Simulation summary

tetragonal LaYMg$_{2}$Cd$_{4}$ in P4/mmm was studied in vdW-DF-cx (remark: doubtful: it includes the strain energy of another functional's geometry), where its energy of mixing from LaYCd6 and LaYMg6 in the P4/mmm structure equals -96.65 meV/atom.